Ga6As5Sb (P3m1, trigonal) by MACE-MPA-0+D3(BJ) (machine-learned potential) => formation energy per atom -0.27 eV/atom
ordered GaP0.2As0.6Sb0.2 (Imm2, orthorhombic) by r2SCAN+rVV10 => formation energy per atom -0.38 eV/atom